crystal & space group & system & functional & remark & smallest-magnitude principal value of the ⁹¹Zr hyperfine tensor [MHz] & ⁹¹Zr hyperfine interaction tensor eigenvalue of second-largest magnitude [MHz] & A(⁹¹Zr) principal value (largest in magnitude) [MHz] \\
\hline
monoclinic zirconia & P2₁/c, No. 14 & Mg_Zr–Ta_Zr pair, charge 0, spin 1/2, about C1 symmetry, nucleus: Zr with 7 O at 2.06 to 2.26 Å, 2.26 Å from the atom with the most spin & HSE06 & this charge is never the stable one; the isotropic part is numerically unsure by about 3 MHz; the isotropic part lacks core polarization & 9.17 & 9.83 & 10.8 \\